With LDA, we obtain for PdPt2NiGe2 (P3m1) a mean density of states in a window of roughly ±0.2 eV centred on EF of 0.385 states/eV per atom.
With rev-vdW-DF2, we obtain for W3VS2Se4Te2 (P3m1) a formation energy from the elements of -0.53 eV atom⁻¹.
With r²SCAN, we obtain for Ti2Ag5 (I4/mmm) (-1.5% uniaxial strain along [100]) a lattice constant c of 29.13 Å, a mass per unit volume of 8.791 g/cc, a mean NN distance of 2.835 Å, a d_min(Ag–first shell) of 2.855 Å, a maximum distance from Ag to its first-shell neighbors of 2.948 Å and an average transverse strain of 0.556 %.
Calculations on Sb2STe2 (P2/m) (-2% uniaxial strain along [010]) with LDA yield a theoretical smallest direct gap of 0.298 eV.
With GGA-PBEsol, we obtain for CaSbO3 (C2/m) a formation energy from the elements of -2.13 eV atom⁻¹.
Calculations on a 2D slab of Nb2S2SeTe with r²SCAN yield a mean density of states in a window of roughly ±0.2 eV centred on EF of 0.717 states/eV per atom.
With GW (G0W0 from PBEsol), we obtain for C4HN5 (P2_1/c) (+1.5% uniaxial strain along [100], other dimensions held) a theoretical smallest direct gap of 6.692 eV.
Experimentally, Xe (solid, Fm-3m) at ambient pressure has an exciton binding energy of 1 eV (Frenkel exciton, gap minus lowest exciton energy) and a refractive index of 1.49 (at 488 nm, 60 K). Calculations on xenon (Fm-3m) (at 2 GPa) with HSE06+BSE yield an exciton binding energy (lowest direct state) of 0.771 eV, a first bright exciton energy EX of 6.761 eV and a 589 nm refractive index with excitonic contributions included of 1.801.
With GGA-PBEsol, we obtain for V3Re3Sb2 (R32) a mean density of states in a window of roughly ±0.2 eV centred on EF of 0.781 states/eV per atom.
With GGA-PBEsol, we obtain for Sc3CAs (Cmcm) a mean density of states in a window of roughly ±0.2 eV centred on EF of 0.848 states/eV per atom.
Calculations on Al4P3Sb (P-4m2) (on the lattice of Al4As3Sb) with BEEF-vdW (remark: doubtful) yield a harmonic mean of the directional hole effective masses of 0.375 m0.
With r2SCAN+D3(BJ), we obtain for C4S6 (P2_1/c) (-2% biaxial strain in the (010) plane) an average electron effective mass of 1.64 m0.